Calculated properties

DFT-PBEsol gives Al1 Hf1 Mg2 (P4/mmm) a mean density of states in a window of roughly ±0.2 eV centred on E$_F$ of 0.429 states/eV per atom and a mean Fermi velocity ⟨v$_F$⟩ of 5.367 10⁵ m/s.
WC predicts that oP10-FeB$_4$ (uniaxially strained by +2% along [010]) has a mean density of states in a window of roughly ±0.2 eV centred on E$_F$ of 0.350 states/eV per atom.
DFT (r2SCAN) gives Co1 Cr1 Ir1 Sn1 (F$\bar{4}$3m) a mean density of states in a window of roughly ±0.2 eV centred on E$_F$ of 0.520 states/eV per atom, a mean Fermi velocity ⟨v$_F$⟩ of 2.140 10⁵ m/s, a spin polarization near the Fermi level of 88.39 % and a largest atomic spin magnetic moment of 2.595 μB.
TASK gives Sc3FeGa3Ge2 (P-62m) a mean density of states in a window of roughly ±0.2 eV centred on E$_F$ of 0.168 states/eV per atom.
hybrid DFT (HSE06) gives In1 Pd2 Pt5 (I4/mmm) a mean density of states in a window of roughly ±0.2 eV centred on E$_F$ of 0.693 states/eV per atom.
OFR2 predicts that Au1 Ni4 Ti1 (F$\bar{4}$3m) (10 GPa) has a mean density of states in a window of roughly ±0.2 eV centred on E$_F$ of 0.601 states/eV per atom.
vdW-DF-cx predicts that Co5 Ir2 Ni3 (P3m1) has a mean density of states in a window of roughly ±0.2 eV centred on E$_F$ of 1.312 states/eV per atom, a spin polarization near the Fermi level of -27.40 % and a largest atomic spin magnetic moment of 1.673 μB.
hybrid DFT (HSE06) predicts that BaPd2Cd (Pmmn) (on the lattice of BaPd2Ga) has a mean density of states in a window of roughly ±0.2 eV centred on E$_F$ of 0.252 states/eV per atom.
MS1 gives Cr3 Ge2 Mo3 (R32) a mean density of states in a window of roughly ±0.2 eV centred on E$_F$ of 0.636 states/eV per atom.
AM05 gives S1 Sb1 Sc1 (P4/nmm) (uniaxially strained by +3% along [001]) a mean density of states in a window of roughly ±0.2 eV centred on E$_F$ of 0.127 states/eV per atom.
rev-vdW-DF2 predicts that FeGeOS (P4/nmm) has a mean density of states in a window of roughly ±0.2 eV centred on E$_F$ of 0.701 states/eV per atom, a spin polarization near the Fermi level of -50.03 % and a largest atomic spin magnetic moment of 2.803 μB.
DFT (r2SCAN) predicts that Pt3Zn4 (R-3m) has a mean density of states in a window of roughly ±0.2 eV centred on E$_F$ of 0.336 states/eV per atom, an arithmetic mean of the Voigt and Reuss shear moduli of 35.79 GPa, a Young's modulus (Voigt–Reuss–Hill average) of 99.74 GPa, a C11 of 230.6 GPa, a C12 of 138.6 GPa and a C13 of 113.1 GPa.
r2SCAN+rVV10 gives Y2NiZn (P21/m) a mean density of states in a window of roughly ±0.2 eV centred on E$_F$ of 0.834 states/eV per atom.
DFT (r2SCAN) gives Ca2 Ni3 (P$\bar{3}$m1) a mean density of states in a window of roughly ±0.2 eV centred on E$_F$ of 0.806 states/eV per atom, an arithmetic mean of the Voigt and Reuss shear moduli of 22.60 GPa, a Young's modulus (Voigt–Reuss–Hill average) of 58.03 GPa, a C11 of 133.5 GPa, a C12 of 46.02 GPa and a C13 of 10.19 GPa.
PBEsol+SOC gives Fe3 Ni1 (P4/mmm) a mean density of states in a window of roughly ±0.2 eV centred on E$_F$ of 1.096 states/eV per atom, a largest atomic spin magnetic moment of 2.662 μB and a magnitude of the largest atomic orbital magnetic moment of 0.058 μB.
MS-PBEl gives Cu2 Ge1 V1 (I4/mmm) (uniaxially strained by -2% along [110]) a mean density of states in a window of roughly ±0.2 eV centred on E$_F$ of 0.838 states/eV per atom and a mean Fermi velocity ⟨v$_F$⟩ of 3.464 10⁵ m/s.